Calculated properties

r2SCAN+rVV10 run on Mg2CdO3 (space group C2/m, #12) finished: V/N = 10.6 Å³/atom